DFT results

[RPBE] Zn diffusion along the coincident-site Cu(111)/TaN(0001) heterointerface (Ta-terminated, WC-type TaN), matched at 4:3 surface cells, rotated by 30°, TaN strained by -0.6% and -0.6% (remark: the same calculation in r2SCAN missed its lab check; an idealized interface): energy of the substitutional Zn above the most stable state of Zn there = 0.00 eV, energy of the pair of substitutional Zn and a vacancy on Cu sites above the most stable state of Zn there = 0.49 eV